Formula  Case  Method  Remark  Result
Si3N4 on Si(111)  N vacancy (charge +1; 4.2 Å into the amorphous Si3N4 from the interface; nearest its centre are Si at 1.3 Å, Si at 1.7 Å and N at 2.4 Å) in a stack  PBEsol on HSE06 geometries  atoms' shifts narrowly missed their lab check; one small model of the interface; atoms move off their sites  initial-state ΔBE(N 1s) due to the defect (single atom, higher ΔBE of 2 site types 3.3 Å from defect center) 0.85 eV; initial-state N 1s binding energy shift due to the defect, for a single atom 3.4 Å from the defect centre -0.01 eV; initial-state Si 2p binding energy shift due to the defect, for a single atom 3.4 Å from the defect centre 1.24 eV; initial-state N 1s binding energy shift due to the defect, for a single atom 3.5 Å from the defect centre 0.60 eV
Al2O3 layer on the (0001) surface of GaN  N vacancy (charge +3; 1.5 Å into the GaN from the interface at the Ga face (0001) of GaN; nearest its centre are O at 0.2 Å, Ga at 1.8 Å and Ga at 2.0 Å) in a stack  PBEsol on HSE06 geometries  atoms' shifts narrowly missed their lab check; one small model of the interface; the glass has partly ordered; includes a wider rearrangement of the stack; atoms move off their sites  initial-state N 1s binding energy shift due to the defect, for a single atom 2.9 Å from the defect centre 1.15 eV; defect-induced N 1s BE shift without final-state effects (mean of 2 atoms 3.1 Å from the defect center) 0.79 eV; initial-state O 1s binding energy shift due to the defect, for a single atom 3.2 Å from the defect centre 1.01 eV; initial-state N 1s binding-energy shift caused by the defect (one atom 3.2 Å from the defect's centre, the 4th highest in value of 4 sorts there) 0.69 eV; initial-state N 1s BE shift due to the defect for the atom with the 3rd highest of 4 distinct values 3.2 Å from its center 0.80 eV; initial-state N 1s core-level binding-energy shift from the defect, 2-atom mean at 3.2 Å from the defect's centre, sort ranked 2nd highest in value of 4 there 0.93 eV
SiO2/Si3N4 stack  N vacancy (charge +1; 6.2 Å into the amorphous Si3N4 from the interface; nearest its centre are Si at 1.6 Å, Si at 1.7 Å and N at 2.4 Å) in a stack  PBEsol on HSE06 geometries  atoms' shifts narrowly missed their lab check; one small model of the interface  initial-state N 1s binding energy shift due to the defect, for a single atom 3.3 Å from the defect centre 0.47 eV; initial-state Si 2p binding energy shift due to the defect, for a single atom 3.5 Å from the defect centre 0.43 eV; initial-state N 1s binding energy shift due to the defect, for a single atom 3.5 Å from the defect centre 0.31 eV
Al2O3 layer on the (0001) surface of Al0.25Ga0.75N  N vacancy with added F (charge 0; 0.6 Å into the Al0.25Ga0.75N from the interface at the Ga face (0001) of Al0.25Ga0.75N; nearest its centre are F at 0.0 Å, Al at 1.8 Å and Ga at 1.9 Å) in a stack  PBEsol on HSE06 geometries  atoms' shifts narrowly missed their lab check; one small model of the interface; the glass has partly ordered  initial-state ΔBE(N 1s) due to the defect (single atom, higher ΔBE of 2 site types 2.7 Å from defect center) 0.10 eV; initial-state O 1s binding energy shift due to the defect, for a single atom 2.8 Å from the defect centre -0.14 eV; initial-state Ga 2p binding energy shift due to the defect, for a single atom 2.8 Å from the defect centre 0.08 eV; initial-state Ga 2p binding energy shift due to the defect, for a single atom 2.9 Å from the defect centre -0.01 eV; initial-state Al 2p binding energy shift due to the defect, for a single atom 3.1 Å from the defect centre -0.04 eV; initial-state O 1s binding energy shift due to the defect, for a single atom 3.2 Å from the defect centre 0.04 eV
TiN(001)/a-HfO2/TiN(001) stack  interstitial O (1.9 Å into the amorphous HfO2 from the electrode's outer plane; nearest its centre are O at 0.0 Å, Hf at 2.0 Å and Ti at 2.0 Å) in a stack  PBEsol on r²SCAN geometries  atoms' shifts narrowly missed their lab check; one small model of the interface; the stack has a lower, rebuilt form; includes a wider rearrangement of the stack; atoms move off their sites  initial-state ΔBE(N 1s) due to the defect (single atom, higher ΔBE of 2 site types 2.8 Å from defect center) -0.09 eV; defect-induced O 1s core-level binding energy shift (initial-state approximation, single atom at 3.0 Å from the defect centre, lower-valued of 2 groups there) -0.28 eV; initial-state ΔBE(O 1s) due to the defect (single atom, higher ΔBE of 2 site types 3.0 Å from defect center) -0.08 eV; initial-state N 1s binding energy shift due to the defect, for a single atom 3.0 Å from the defect centre 0.03 eV; initial-state O 1s binding energy shift due to the defect, for a single atom 3.1 Å from the defect centre -0.20 eV; initial-state O 1s binding energy shift due to the defect, for a single atom 3.3 Å from the defect centre -0.23 eV
Al2SiO5 layer on the (0001) surface of GaN  interstitial H (charge +1; 5.4 Å into the GaN from the interface at the N face (000-1) of GaN; nearest its centre are H at 0.0 Å, N at 1.0 Å and Ga at 1.9 Å) in a stack  PBEsol on HSE06 geometries  atoms' shifts narrowly missed their lab check; one small model of the interface  defect-induced N 1s BE shift without final-state effects (mean of 2 atoms 2.8 Å from the defect center) 0.58 eV; defect-induced N 1s BE shift without final-state effects (mean of 2 atoms 3.1 Å from the defect center) 0.34 eV; initial-state Ga 2p binding energy shift due to the defect, for a single atom 3.2 Å from the defect centre 0.38 eV; initial-state N 1s binding energy shift due to the defect, for a single atom 3.2 Å from the defect centre 0.33 eV; initial-state Ga 2p binding energy shift due to the defect, for a single atom 3.3 Å from the defect centre 0.37 eV; initial-state N 1s binding energy shift due to the defect, for a single atom 3.3 Å from the defect centre 0.32 eV